DFT results

compound, space group, system, method, remark, quadrupole coupling constant C_Q(²⁷Al) [MHz], asymmetry of the EFG tensor
wurtzite aluminum nitride, P6₃mc, "complex formed by a substitutional Ti impurity at the Al site and a substitutional Be impurity at the Al site, charge -1, spin 1/2, about Cs symmetry, nucleus: Al with 4 N at 1.88 to 1.90 Å, 2.94 Å from the atom with the most spin, mean of 2 alike", HSE06 hybrid DFT, "the sign means little, as η is near 1", -2.48, 0.98